Simulation summary

With r²SCAN, we obtain for a-B13Co67Si20 (remark: a learned potential made the glass) a material density of 7.569 g/cm³, a CN_avg of 12.0, a mean bond length ⟨d⟩ of 2.434 Å and an energy of formation ΔEf of -0.103 eV/atom.
Calculations on non-crystalline Zn0.71Sn0.29O1.29 with r²SCAN+rVV10 (remark: a learned potential made the glass) yield a material density of 6.099 g/cm³, a tensile modulus of 109 GPa, an average cation coordination number of 4.75, a mean bond length ⟨d⟩ of 2.021 Å and an energy of formation ΔEf of -1.64 eV/atom.
Calculations on non-crystalline Zr0.54Ta0.34Sc0.12O2.11 with r²SCAN with HSE06's shift (remark: a learned potential made the glass) yield a calculated optical band gap (Tauc) of 4.95 eV and a refractive index (633 nm) of 2.146.
Calculations on amorphous Al74Si26 oxide with r²SCAN (remark: a learned potential made the glass) yield a zero-frequency dielectric constant of 6.95.
With r²SCAN, we obtain for amorphous Si58Y28B14 oxynitride with 48% N (remark: a learned potential made the glass) a zero-frequency dielectric constant of 10.2.
Calculations on amorphous As27Sb6Te54.9Se12.1 with a learned potential yield a mass density ρm of 5.396 g/cm³, a number of atoms per unit volume of 30.32 atoms/nm³ and a ⟨CN⟩ of 2.533.
With r²SCAN with HSE06's shift, we obtain for non-crystalline Ge0.53Zr0.47O2 (remark: a learned potential made the glass) a calculated optical band gap (Tauc) of 5.15 eV and a refractive index (633 nm) of 1.924.
Calculations on amorphous Ge38Se40Te22 with r²SCAN (remark: a learned potential made the glass) yield a zero-frequency dielectric constant of 14.4.